Calculated properties

formula & system & method & remark & quadrupole coupling C_Q of ¹⁷O [MHz] & field-gradient asymmetry η \\
\hline
a-InGaZnO$_{4}$ at a low density of 5.53 g/cm³ & O atom (bonded to 3 Ga; 2.59 Å from the defect) at an O vacancy holding two H (charge +2; as one H on metal and a hydroxyl; the missing O was bonded to 1 In, 1 Ga and 1 Zn; nearest metals Zn at 1.9 Å, In at 2.1 Å, Ga at 2.7 Å, Zn at 3.4 Å and Zn at 3.4 Å) & r²SCAN & such values missed their lab check; a learned potential made the glass & -3.43 & 0.58 \\